DFT results

compound, symmetry, functional, direct-transition absorption onset at α = 1 × 10⁴ cm⁻¹ [eV], calculated absorption onset relative to the band gap [eV], direct-transition absorption onset at α = 10 × 10⁴ cm⁻¹ [eV], α_direct at λ = 589 nm [per μm], photovoltaic efficiency limit of a 0.5 μm film from direct optical transitions [%]
MgNiP2O7, P-1, r²SCAN+U shifted to the HSE06 gap, 5.15, 0.05, 6.47, 0.00, 0.0
BaPdCm2O5, No. 127, r²SCAN shifted to the HSE06 gap, 3.98, 0.31, 4.08, 0.00, 0.1
LiYGe2O6, No. 15, r²SCAN shifted to the HSE06 gap, 5.75, 0.16, 6.45, 0.00, 0.0
SrB2O(OH)6·2H2O, P-1, r²SCAN+rVV10 shifted to the HSE06 gap, 7.50, 0.40, 8.61, 0.00, 0.0
Sr4CoO6, No. 167, r²SCAN+U shifted to the HSE06 gap, 2.84, 0.10, 2.95, 0.00, 6.4
C12H16N4NiO4S, No. 15, r²SCAN+rVV10 shifted to the HSE06 gap, 5.17, 0.46, 5.42, 0.00, 0.0
RbPbGaF6, No. 149, r²SCAN shifted to the HSE06 gap+SOC, 5.74, 0.28, 5.74, 0.00, 0.0
CsPbCrCl6, P312, r²SCAN+U+rVV10 shifted to the HSE06 gap, 3.53, 0.07, 4.75, 0.00, 0.4
MgBr2·H2O, No. 62, r²SCAN+rVV10 shifted to the HSE06 gap, 5.84, 0.07, 6.61, 0.00, 0.0
La(OH)S, No. 11, r²SCAN shifted to the HSE06 gap, 4.02, 0.32, 4.30, 0.00, 0.0
Na2MgCrF7 weberite, -, r²SCAN+U shifted to the HSE06 gap, 8.05, 2.12, 8.21, 0.00, 0.0
KLi2NpBr6, No. 146, r²SCAN+rVV10 shifted to the HSE06 gap, 4.04, 0.20, 5.16, 0.00, 0.1
C10H12Cl4MnN2, No. 2, r²SCAN+rVV10 shifted to the HSE06 gap, 3.71, 0.10, 5.29, 0.00, 0.5
Ca2[B3O4(OH)4]Cl, No. 14, r²SCAN shifted to the HSE06 gap, 7.50, 0.19, 8.30, 0.00, 0.0
(NO)(BrOF4), No. 62, r²SCAN+rVV10 shifted to the HSE06 gap, 4.28, 0.07, 4.34, 0.00, 0.0
Y6TeO12, R-3, r²SCAN shifted to the HSE06 gap, 4.93, 0.17, 6.07, 0.00, 0.0
C9H20Cl2N2O5Pt, P-1, r²SCAN+rVV10 shifted to the HSE06 gap, 4.26, 0.16, 5.28, 0.00, 0.0
NiSnBr6, No. 163, r²SCAN+U+rVV10 shifted to the HSE06 gap, 3.14, 0.17, 3.31, 0.00, 3.3
orthorhombic La2CuO4, -, r²SCAN shifted to the HSE06 gap, 3.48, 0.20, 3.60, 0.00, 1.3
MnGa2Se3S, No. 1, r²SCAN shifted to the HSE06 gap, 2.93, 0.09, 3.35, 0.00, 5.4
Mn3In2Cl8, No. 12, r²SCAN+U+rVV10 shifted to the HSE06 gap, 4.29, 0.14, 4.37, 0.00, 0.0
Eu3WO6(BO3), No. 173, r²SCAN shifted to the HSE06 gap, 3.27, 0.04, 3.34, 0.00, 2.4
Sr4Bi3F17, No. 1, r²SCAN shifted to the HSE06 gap+SOC, 5.57, 0.01, 5.68, 0.00, 0.0
CsPbVO4, P21/m, r²SCAN shifted to the HSE06 gap, 5.00, 0.14, 5.01, 0.00, 0.0